Simulation summary

Crystal & Theory & Remark & Log10 of an upper bound on the high-pressure rate constant in s⁻¹ (200 °C) & Log10 of an upper bound on the high-pressure rate constant in s⁻¹ (300 °C) & Log10 of an upper bound on the high-pressure rate constant in s⁻¹ (400 °C) \\
\hline
gas-phase reaction NbF4Cl → NbF4 + Cl & a collision-limit estimate on ωB97M(2)//PBE0-D3(BJ) & not checked against measurements & -22.0 & -15.1 & -10.3 \\